Computed values

When Ga<sub>3</sub>CuAs<sub>2</sub>Te<sub>2</sub> (P-4m2) is calculated with r2SCAN with spin-orbit coupling, the signed inversion gap at the r2SCAN level (positive if normal, negative if inverted) is 0.35 eV.